Calculated properties

orthorhombic TiCuGe (space group Pnma) by r2SCAN meta-GGA -> compression modulus 148 GPa